Simulation summary

Zr2Co2Sn [Cmmm] by HSE06 (remark: doubtful: it includes the strain energy of another functional's geometry) → formation energy -0.23 eV/atom
YScRuAg [P4mm] by PBEsol → formation energy -0.43 eV/atom
LaIrAl [Pnma] by PET-OMAD-S (machine-learned potential) → formation energy -0.82 eV/atom
HfTe3Se [Ama2] by LDA (remark: doubtful: it includes the strain energy of another functional's geometry) → formation energy -0.55 eV/atom
UWC2 [Pnma] by r2SCAN+rVV10+SOC (remark: doubtful: it includes the strain energy of another functional's geometry) → formation energy -0.46 eV/atom
Ba3SrN2FBr [Pm] by PBEsol → formation energy -1.61 eV/atom
Ti5Al3 [Fmmm] by PBEsol → formation energy -0.30 eV/atom
GeSi2O6 [C2/c] by MACE-MPA-0 (machine-learned potential) → formation energy -2.57 eV/atom